Computed values

Me2S2 adsorbed on α-cristobalite SiO2(101) with 4.9 single silanols per nm², coverage 0.61 per nm², intact
functional: RPBE-D3//r2SCAN+rVV10
remark: the same calculation in r2SCAN+rVV10 missed its lab check
adsorption energy, defined as E(adsorbate/surface) − E(surface) − E(free adsorbate): -0.52 eV

amorphous InGaZnO4 of low density (5.24 g/cm³), O atom (neighbours Ga at 1.79 Å (which has 4 O), Ga at 1.82 Å (3 O), Zn at 1.96 Å (4 O); 2.84 Å from the defect) at an O vacancy (charge +1; the missing O was bonded to 1 Ga and 2 Zn; nearest metals Ga at 1.9 Å, Zn at 2.3 Å, Zn at 2.3 Å, Zn at 3.1 Å and In at 3.7 Å)
functional: r2SCAN meta-GGA
remark: a learned potential made the glass; this form is never the stable one in HSE06
local s spin magnetization inside the PAW sphere: 0.007 electrons
p-orbital spin population in the atom's PAW sphere: 0.048 electrons

CO adsorbed on O-precovered Ir(111) with 9.7 O atoms per nm², 1.03 nm² cell
functional: rev-vdW-DF2
remark: the layer rearranges into a higher form than its reference, and a lower one may exist; the search may have missed a lower arrangement of the layer
q_Bader(ads): -0.04 e
adsorption-induced work function change: 0.00 eV
ω_max of the adsorbate (harmonic): 2036 cm⁻¹

polar orthorhombic (Pca21) Hf0.5Zr0.5O2, (101) film at +1% biaxial strain, one quasi-random Hf16Zr16O64 cell
functional: DFT-LDA
remark: not checked against measurements
computed electronic band gap: 4.02 eV

Mo(110) (clean surface), reaction Mo(C6H6)2 → C12H11Mo* + H* (by C-H scission), 1.12 nm² cell, gas at 10 Pa
functional: transition-state theory on rev-vdW-DF2//r2SCAN+rVV10
remark: this method missed its lab check on sticking probabilities; a structure isn't fully relaxed; assumes that the H is carried off; crowded by its periodic images; the adsorbed molecule has a nearly broken bond
log10(r_net / s⁻¹) per site at 150 °C, competing reactions neglected: 1.2
log10(r_net / s⁻¹) per site at 250 °C, competing reactions neglected: 3.4
log10(r_net / s⁻¹) per site at 350 °C, competing reactions neglected: 4.1
log10(r_net / s⁻¹) per site at 450 °C, competing reactions neglected: 4.1

θ-CuAl2, r2SCAN structure
functional: r2SCAN + Boltzmann transport with a constant mean free path
remark: this method missed its lab check; a component's sign depends on the scattering that is assumed; the bands' parts of the mean Hall coefficient nearly cancel, so unequal scattering could change even its sign
weak-field ordinary Hall coefficient at 295 K with the magnetic field along the a axis: 0.856 ×10⁻¹⁰ m³/C
low-field ordinary Hall coefficient RH at 295 K for B ∥ c: 0.087 ×10⁻¹⁰ m³/C
orientation-averaged normal Hall coefficient at 295 K (low field, negative for n-type conduction): 0.600 ×10⁻¹⁰ m³/C

bare monoclinic HfO2(-111), surface Hf atom (bonded to 6 O and H, and to C of the adsorbate; 0.8 Å below the adsorbate-free surface's top heavy atom) beside intact adsorbed GaEt3, coverage 0.76 per nm²
functional: r2SCAN ΔSCF on r2SCAN+rVV10 geometries
remark: its lab check passed, but had no case like this; its calibration, in a metal, may not carry over; less sure for a transition metal in a compound
hafnium 4f7/2 ionisation energy referred to the adsorbate-free surface's vacuum level after calibration against a single measured line: 21.62 eV

otherwise clean Si(001)-2×1 with rebonded SB steps, reaction Cl* + H* → HCl(g) (recombinative desorption) at two neighbouring rebonded atoms at a step's foot (Si-Cl and Si-H), 4.73 nm² cell
functional: r2SCAN+rVV10
remark: this method missed its lab check on barriers; a structure isn't fully relaxed; no saddle was found; other bonds change too; the steps were kept buckled, though a level form with spins is lower in some methods
ΔE‡: 3.14 eV

an isolated pair of neutral Ge and Sb atoms, lowest electronic state found, classical scattering by the repulsive part of the potential, Ge striking Sb at rest, by laboratory energy
functional: scalar-relativistic r2SCAN
remark: not checked against measurements
cross-section for nuclear stopping at an energy of 160 eV: 343 eV Å²
cross-section for nuclear stopping at an energy of 479 eV: 661 eV Å²
cross-section for nuclear stopping at an energy of 1597 eV: 1240 eV Å²
cross-section for nuclear stopping at an energy of 4790 eV: 1940 eV Å²

cyclo[CH2CHCHCHCHCH]* → C6H6* + H* on W(110)
functional: RPBE//rev-vdW-DF2
remark: not checked against measurements
reaction energy with each species adsorbed separately: -0.86 eV

the first intermediate in the aqueous cleavage of the Ge-O bond of Ge(OH)3-OSi(OH)3 (a cluster model of SiGe's oxide) by HCl, 3 further explicit waters, etchant at 1 mol/L, its parts already together, associative path; at this point: adduct
functional: B3LYP-D4/C-PCM
distance between the central Ge and the leaving O: 1.784 Å
Ge–Cl distance to the incoming group: 2.532 Å
new bond–leaving group bond angle: 89 deg

amorphous Al2O3 surface with an OH density of 7.2 nm⁻², reaction MoO2Br2 → MoO2Br* + Br*, 1.11 nm² cell, gas at 10 Pa
functional: transition-state theory on r2SCAN+rVV10
remark: this method missed its lab check on sticking probabilities; includes a surface proton's move; one patch of a glass that a learned potential made; other bonds change too; the product can fall back, so it assumes a further step that takes 1 s; the slab has a lower form; with estimated vibrations
log10(r_net / s⁻¹) per site at 150 °C, competing reactions neglected: -0.9
log10(r_net / s⁻¹) per site at 250 °C, competing reactions neglected: -0.2
log10(r_net / s⁻¹) per site at 350 °C, competing reactions neglected: -1.4
log10(r_net / s⁻¹) per site at 450 °C, competing reactions neglected: -3.2

rutile SnO2 (space group P4_2/mnm, #136), Pd_Sn defect
functional: r2SCAN with HSE06 band edges
zero-phonon line energy E_ZPL for capture of an electron by the defect with charge +1: 2.09 eV
relaxation energy for electron capture in charge state +1: 0.47 eV
mean phonon energy Eph for capture of an electron by the +1 charge state: 72 meV
lower-bound estimate of the Huang–Rhys parameter S for electron trapping in charge state +1: 6.5
classical activation energy for non-radiative electron capture by a centre of charge +1: 1.42 eV
luminescence band width at 300 K for capture of an electron by the defect with charge +1: 0.46 eV

first transition state in the aqueous cleavage of the Si-C bond of Si(OH)2-CH2 in the ring Si(OH)2CH2(SiH2CH2)2 (a cluster model of SiC or SiCO) by F⁻, 3 further explicit waters, etchant at 1 mol/L, associative path; at this point: Si-F forms
functional: B3LYP-D4/C-PCM
distance between the central Si and the leaving C: 1.867 Å
imaginary frequency magnitude: 126 cm⁻¹
incipient Si–F bond length: 2.282 Å
entering group–reaction centre–leaving group angle: 81 deg

the gas-phase reaction GaCl2(OMe) → GaCl(OMe) + Cl
functional: a collision-limit estimate on CCSD(T)//PBE0-D3(BJ)
remark: not checked against measurements
log10 of an upper bound on the high-pressure rate constant in s⁻¹ at 200 °C: -28.4
log10 of an upper bound on the high-pressure rate constant in s⁻¹ at 300 °C: -20.5
log10 of an upper bound on the high-pressure rate constant in s⁻¹ at 400 °C: -14.9

a free-standing (111) film of 8 cation layers cut from polar orthorhombic (Pca21) ZrO2, polar axis c, in-plane lattice relaxed, with areas as cut, bare
functional: r2SCAN+rVV10
remark: not checked against measurements
polar displacement at the film centre normalised to bulk, projected on the bulk polarisation direction: 74 %
magnitude of the in-plane cation–anion polar displacement at the film center: 0.218 Å
polar displacement of cations relative to anions at the film center, toward the positive surface: 0.063 Å